{"compound": "Mg3Zr4", "space_group": "I4/mmm, #139", "method": "r2SCAN", "mean atomic volume [Å3/atom]": 23.1}
{"compound": "CoNi15", "space_group": "P4/mmm, #123", "method": "r2SCAN", "number of 3d electrons per cobalt atom in filled states": 7.7, "band center ε_3d − E_F of occupied Co states [eV]": -2.86, "number of 3d electrons per nickel atom in filled states": 8.8, "band center ε_3d − E_F of occupied Ni states [eV]": -2.42}